DFT results

MACE-MPA-0 (machine-learned potential) run on orthorhombic CaNbBi2O8 (space group Cmmm) finished: volume = 14.4 Å³/atom
r2SCAN+SOC run on cubic ordered Mg0.75Zn0.25Se (space group P-43m) finished: formation energy = -1.30 eV/atom
HSE06 run on Sc5PtAu4 (space group P4/mmm), (101) surface, 13.2 Å film (remark: doubtful: it includes the strain energy of another functional's geometry) finished: surface energy = 1.49 J/m2
r2SCAN run on LuFe4Cu3O12 (space group Im-3) (remark: doubtful) finished: density of states within about 0.4 eV of the Fermi level = 0.220 states/eV per atom, spin polarisation near the Fermi level = 23.39 %, largest spin moment on one atom = 3.455 μB
r2SCAN+SOC run on cubic Ti3Ga2N (space group P4_132), neutral N vacancy defect, 24-atom supercell, elemental reference states finished: formation energy = 4.39 eV
DD-r2SCANH run on rhombohedral Li7TaO6 (space group R3), Si-for-Li substitution (site 3 of 3), 3.57% Si doping (remark: doubtful) finished: calculated widest gap near the Fermi level = 3.447 eV
HSE06+D3 run on tetragonal SrBiSe2F (space group P4/nmm) finished: calculated band gap = 0.96 eV
HSE06 run on Rh3CuGa4 (space group I4/mmm), (100) surface, 6.0 Å film finished: work function = 4.57 eV
AM05 run on orthorhombic alumina (space group Pbcn), Zr-for-Al substitution, on 1 of 16 sublattice sites finished: net spin moment of the cell = 0.998 μB, largest spin moment on one atom = 0.674 μB
PBEsol run on tetragonal MgCe2Si2 (space group P4/mbm), neutral Mg vacancy defect, 30 atoms/cell finished: density of states within about 0.4 eV of the Fermi level = 3.588 states/eV per atom, net spin moment of the cell = 5.743 μB, largest spin moment on one atom = 0.497 μB
HISS run on trigonal CdGa2HfO6(11-20) (space group P-3m1), film thickness 5.1 Å finished: ionization potential = 7.31 eV
r2SCAN run on monoclinic Hf2ZnSi(100) (space group P2_1/m), film thickness 9.9 Å finished: density of states within about 0.2 eV of the Fermi level = 0.721 states/eV per atom
r2SCAN run on tetragonal LaCuAlSi2(100) (space group I-4m2), film thickness 6.1 Å finished: work function = 3.79 eV
HSE06 run on W2MoVO8 (space group Cmm2), (010) surface, 6.8 Å film finished: largest spin moment on one atom = 1.534 μB
LDA run on Ba6PtAs2 (space group C2/m), (010) surface, 9.2 Å film finished: work function = 2.50 eV
MS-PBEl run on hexagonal calcium ruthenium trioxide (space group P6_322), In-for-Ca substitution, on 1 of 6 sublattice sites (remark: doubtful: it includes the strain energy of another functional's geometry) finished: substitution energy = 3.79 eV
PBEsol run on monoclinic La2Ru2Ga2C(010) (space group C2/m), film thickness 10.6 Å finished: density of states within about 0.2 eV of the Fermi level = 0.725 states/eV per atom
r2SCAN run on LaAu2ZnAl, (100) film, about 8 Å thick finished: work function = 3.77 eV
HSE06 run on Ag2In, (101) thin film, approx. thickness: 8 Å, orientation: {610} (parent cubic basis), substitution: Sn for outermost In (remark: doubtful) finished: density of states within about 0.2 eV of the Fermi level = 0.301 states/eV per atom
PET-OMat-S+D3(BJ) (machine-learned potential) run on trigonal Hf2PtS4Se2 (space group P3m1), neutral Pt-on-Hf antisite (next to 6 S), 36-atom supercell, elemental reference states finished: formation energy = 4.59 eV
optB88-vdW run on monoclinic Ag2In3(110) (space group C2/m), film thickness 9.0 Å finished: surface energy = 0.56 J/m2
EAM (force field) run on rhombohedral TaAlCoCu3 (space group R3m) finished: volume = 13.4 Å³/atom
r2SCAN+rVV10 run on tetragonal HfAgGe2(101) (space group P4/nmm), film thickness 10.7 Å finished: calculated band gap = 0.00 eV
optB86b-vdW run on TaRh (space group P2/m), (001) surface, 18.1 Å film finished: calculated band gap = 0.00 eV [experiment: bulk TaRh (phase not stated): band gap 0 eV (a metal, no gap)]